According to DFT (PBEsol), a (10-10) slab of FeCo<sub>8</sub>Ni<sub>3</sub> [#162] (3.7 Å thick) has a net magnetic moment of 1.61 μB per atom.

According to DFT (r2SCAN), Zr<sub>3</sub>Sn [#221] has a lattice constant a of 4.467 Å, a density of 7.311 g/cm³, a mean distance to the nearest neighbour of 3.158 Å and a shortest distance between two atoms of 3.158 Å.

At the r2SCAN+rVV10 level, a neutral K vacancy in KTaO3 [C2/m] (30-atom cell, from the pure elements) shows a formation energy of 4.74 eV.

According to DFT (r2SCAN), an Ag atom occupying an In lattice site in blue gold (AuIn<sub>2</sub>) (substitution level 1/16) has a density of states within about 0.4 eV of the Fermi level of 0.325 states/eV per atom.

According to DFT (PBEsol), PdZrF<sub>6</sub> [#148] has a lattice constant a of 5.795 Å and a lattice constant c of 14.37 Å.

At the MACE-MPA-0 (machine-learned potential) level, a neutral Si antisite on the C site (next to 4 Si) in TiSi<sub>4</sub>C<sub>5</sub> [#82] (40-atom supercell, referenced to the pure elements) shows a formation energy of 2.16 eV.

At the hybrid DFT (HSE06) level, a (100) slab of SrCu<sub>2</sub>SiS<sub>4</sub> [#121] (6.1 Å thick) shows a surface energy of 0.34 J/m².

At the r2SCAN+rVV10 level, the S_O defect in Ba₂LaRuO₆ [R3̄] (1 in every 18 substituted) (remark: not the ground state) shows a net spin moment of the cell of 9 μB and a largest spin moment on one atom of 1.795 μB.

At the DFT (r2SCAN) level, a neutral Ge vacancy defect in Pd<sub>7</sub>Ge [#225] (32-atom cell, Pd-rich growth conditions) shows a formation energy of 1.28 eV.

At the DFT-LDA level, RhIrAl<sub>4</sub> [#123] shows a density of states within about 0.4 eV of the Fermi level of 0.351 states/eV per atom.

According to MACE-MPA-0 (machine-learned potential), La3YNi14 [R3m] has a formation energy of -0.33 eV per atom.

At the r2SCAN+rVV10 level, a freestanding sheet of ordered Sn<sub>0.5</sub>Ge<sub>0.5</sub>SSe [#11] (1-layer) shows a formation energy of -0.29 eV per atom.

According to hybrid DFT (HSE06), Na₂AlScSe₄ [P2/m] has a lattice constant a of 6.685 Å, a lattice constant b of 3.821 Å, a lattice constant c of 7.263 Å, a density of 4.079 g/cm³, a mean distance to the nearest neighbour of 2.711 Å and a mean distance from Se to its 6 nearest neighbours of 2.821 Å.

According to DFT (r2SCAN), a neutral Sb vacancy in YCd2SbO6 [R3] (40-atom cell) has a mean outward shift of the defect site's first shell of neighbours of 0.266 Å and a largest shift of a host atom of 0.559 Å.

According to r2SCAN+D3(BJ), a Si atom occupying a S lattice site in 1T-NbS<sub>2</sub> (5.56% Si doping) has a density of states within about 0.4 eV of the Fermi level of 0.492 states/eV per atom.

According to vdW-DF-C09, orthorhombic ZnGeN<sub>2</sub> (remark: doubtful: it includes the strain energy of another functional's geometry) has a formation energy of -0.53 eV per atom.

According to WC, Li8Be4SnGe3 [P-43m] (remark: doubtful: it includes the strain energy of another functional's geometry) has an energy of mixing from Li2BeSn and Li2BeGe in the F-43m structure of 9.622 meV/atom.

According to hybrid DFT (HSE06), CsLaSTe [#160] has a lattice constant a of 4.519 Å and a lattice constant c of 25.58 Å.

According to r2SCAN+SOC, a Si atom occupying a C lattice site (site 4 of 4) in ordered Ta<sub>0.875</sub>Nb<sub>0.125</sub>C [#10] (substitution level 1/16) (remark: doubtful: it includes the strain energy of another functional's geometry) has a substitution energy of 3.91 eV.

According to hybrid DFT (HSE06), a (010) slab of arsenopyrite-type FeAsSe (8.7 Å thick) has an electron affinity of 4.36 eV.

According to DFT (r2SCAN), SrNb2O6 [Pbam] (remark: doubtful) has a hole mass (harmonic mean over directions) of 1.686 m_e.

According to r2SCAN+SOC, the (10-10) surface of Y3RhAl3Sn2 [P-62m] (6.2 Å film) has a work function of 3.64 eV.

According to WC, Pt<sub>5</sub>Cu<sub>4</sub> [#139] (remark: doubtful: it includes the strain energy of another functional's geometry) has a formation energy of -0.09 eV per atom.

According to r2SCAN+rVV10, a (11-20) slab of CaZnGe [#194] (8.5 Å thick) has a surface energy of 1.28 J/m².